SrBa2Cl6 (I4/mmm)
functional: hybrid DFT (HSE06)
calculated E_g (direct): 6.75 eV

K3NaP2O6F2 (P-3m1)
functional: HSE06, of the electrons alone, at long wavelengths
birefringence: 0.021
refractive index n: 1.454